DFT results

Within HSE06, Si in place of C close to the boundary between the SiO₂ film and the 4H-SiC(11-20) substrate (0.3 Å into the 4H-SiC from interface 2, at a site bonded to 1 O + 3 Si) (remark: one site in one model; shallow levels aren't counted; includes a wider rearrangement of the stack; its depth differs with its charge) is found to have a stable charge with the Fermi level at the VBM of 4H-SiC of 2 e and a stable charge with the Fermi level at the CBM of 4H-SiC of 0.00 e.